DFT (r2SCAN) predicts that CoNi<sub>2</sub>Si<sub>6</sub> (P-3m1, No. 164) has a density of states within about 0.2 eV of the Fermi level of 0.135 states/eV per atom.